Computed values

bare TiN(100) surface, surface Ti atom (bonded to 5 N, and to C of the adsorbate; level with the adsorbate-free surface's top heavy atom) beside the adsorbed product of the step CoCp(CO)2 → Co(C5H5)(CO)* + CO*, coverage 0.86 per nm²
functional: r²SCAN ΔSCF on r²SCAN+rVV10 geometries
remark: its lab check passed, but had no case like this; its calibration, in a metal, may not carry over; the product may have lower forms
core-level Ti 2p3/2 binding energy (from the Fermi level, calibrated to one measured line): 454.68 eV